First-principles data

Within r²SCAN+rVV10, NaYbP2S6 (P-1) is found to have an E_form of -0.94 eV per atom.
Within r2SCAN, MgRhIn (No. 131) is found to have a reflectivity (450 nm) of 36 %, a reflectivity (550 nm) of 45 %, a reflectivity (633 nm) of 56 % and a reflectivity (650 nm) of 58 %.